* TiC in Fm-3m, Cu on C's site: RPBE on r2SCAN geometries (remark: not checked against measurements) solution energy (against bulk Cu and diamond) 3.15 eV
* Rh in Fm-3m, #225, Hf on a lattice site: RPBE on r2SCAN geometries (remark: not checked against measurements) solution energy (against bulk Hf) -2.36 eV
* ZrB2 in P6/mmm, #191, interstitial Ru atom: optB86b-vdW on r2SCAN geometries (remark: not checked against measurements; may not be converged with the cell's size; it pushes an atom of B off its site) solution energy (against bulk Ru) 8.76 eV
* Al3Ti in I4/mmm, #139, V_Al–C complex, most favorable of the nonequivalent Al sites, C surrounded by 2 Ti and 3 Al, counting the cost of creating the vacancy, C supplied by CH4 with H2 evolution, Al chemical potential from its elemental phase: r2SCAN+rVV10 on rescaled r2SCAN geometries (remark: not checked against measurements) solution energy (without zero-point energy) 3.67 eV, solution energy (with zero-point energy from r2SCAN) 3.10 eV
* an extra Si atom in amorphous MoN, relaxed from the largest voids, mean over sites: PBEsol on r2SCAN geometries (remark: not checked against measurements; a learned potential made the glass) solution energy (against bulk Si) -0.54 eV
* an extra Al atom in hydrogenated amorphous carbon (a-C:H) with 36% H, charge +1, Fermi level at mid-gap, mean over cells' lowest sites: HSE06 on r2SCAN geometries (remark: not checked against measurements; the glass is a bond-switching model; the glass settled further in some cells; charge or spin leaves the guest in some cells; an electronic state is unsure) solution energy (against a free Al atom) -1.22 eV
* Ir in Fm-3m, #225, Ag on a lattice site: optB86b-vdW on r2SCAN geometries (remark: not checked against measurements) solution energy (against bulk Ag) 1.44 eV
* IrO2 in P42/mnm, #136, interstitial Al atom: optB86b-vdW on r2SCAN geometries (remark: not checked against measurements) solution energy (against bulk Al) -0.88 eV
* amorphous SiC:H dielectric whose H atomic fraction is 42% (represented by Si40C44H60), one Ne atom, lowest-energy interstitial site of one cell, centre 2.13 Å from the nearest pristine host atom, shortest contact with the host Ne···H 2.15 Å: r2SCAN+rVV10 (remark: not checked against measurements; the glass is a bond-switching model) solution energy (from the free gas, negative if bound) -0.04 eV, zero-point correction to the solution energy 0.02 eV
* NiSi in Pnma, #62, Mg-on-Si substitution: optB86b-vdW on r2SCAN geometries (remark: not checked against measurements) solution energy (against bulk Mg and bulk Si) 0.50 eV
* amorphous SiO2 of low density, one Ne atom, at one cell's lowest site, centred 3.07 Å from the nearest atom of the undisturbed glass, closest contact Ne to O 3.08 Å: r2SCAN on r2SCAN+rVV10 geometries (remark: not checked against measurements; the glass is a bond-switching model) solution energy (from the free gas, negative if bound) -0.04 eV
* amorphous HfO2, one Ar atom, at one cell's lowest site, centred 2.48 Å from the nearest atom of the undisturbed glass, closest contact Ar to O 2.66 Å: PBE0-D3(BJ) on r2SCAN+rVV10 geometries (remark: not checked against measurements; a learned potential made the glass) solution energy (from the free gas, negative if bound) 0.83 eV
* a-C:H (36 at.% H, C96H54), one CO2 molecule, lowest-energy interstitial site of one cell, centre 2.05 Å from the nearest pristine host atom, shortest contact with the host O···H 2.27 Å: r2SCAN on r2SCAN+rVV10 geometries (remark: not checked against measurements; the glass is a bond-switching model; for the intact gas, which may also react with the glass) solution energy (from the free gas, negative if bound) 0.54 eV
* TaN in P-62m, #189, V_N–F complex, F adjacent to 5 Ta, relative to the defect-free crystal and gas-phase F2, pure N as reservoir for the removed N: r2SCAN+rVV10 on rescaled r2SCAN geometries (remark: not checked against measurements) solution energy (without zero-point energy) 2.46 eV, solution energy (with zero-point energy from r2SCAN) 2.48 eV
* Ni3Si in Pm-3m, C trapped at a vacancy of Si, C next to 4 Ni, including the vacancy's formation, C taken from CH4 with release of H2, removed Si referred to the pure element: RPBE on rescaled r2SCAN geometries (remark: not checked against measurements) solution energy (without zero-point energy) 5.57 eV, solution energy (with zero-point energy from r2SCAN) 5.02 eV
* AlNi in Pm-3m, #221, Li-on-Ni substitution: RPBE on r2SCAN geometries (remark: not checked against measurements) solution energy (against bulk Li and bulk Ni) 0.90 eV